Calculated properties

Q: What does HISS give for N_O with added H near the a-SiO2/a-InGaZnO4 interface (z = 6.3 Å into amorphous InGaZnO4, with z = 0 at interface 2) (remark: one site in one model; the passivant doesn't stay bonded at the defect; includes a wider rearrangement of the stack; an unsure charge correction; the same calculation in HSE06 missed its lab check)?
A: The thermodynamic charge-state transition energy (+6/+2) measured from the valence band top of amorphous InGaZnO4 is 2.43 eV.

Task: estimate the TASK result for Mg on Ga's site with added H near the interface of amorphous Al2O3 on amorphous InGaZnO4 (2.3 Å into the amorphous InGaZnO4 from interface 1) (remark: one site in one model; one charge is only metastable; includes a wider rearrangement of the stack; involves a charge at which the stack's own anions bond to each other; the same calculation in HSE06 missed its lab check).
Answer: thermodynamic charge-state transition energy (+2/0) measured from the valence band top of amorphous InGaZnO4 -0.06 eV

Task: estimate the HSE06 hybrid DFT result for an O vacancy with 2 La in place of 2 Hf beside it near the interface of amorphous HfO2 on amorphous InGaZnO4 (5.7 Å into the amorphous HfO2 from interface 1) (remark: one site in one model; a metastable level; this method missed its lab check).
Answer: thermodynamic charge-state transition energy (+1/0) measured from the valence band top of amorphous InGaZnO4 1.40 eV